Calculated properties

Task: estimate the LAK on r2SCAN geometries result for a Ga atom (bonded to 4 O; 3.52 Å from the defect) at an O vacancy (charge +2; the missing O was bonded to 1 In and 2 Ga; nearest metals Ga at 1.9 Å, Ga at 2.0 Å, In at 2.4 Å, Ga at 3.3 Å and Ga at 3.5 Å) in amorphous InGaZnO4 of low density (4.75 g/cm³) (remark: such values missed their lab check; a learned potential made the glass).
Answer: quadrupole coupling C_Q of ⁷¹Ga -35.3 MHz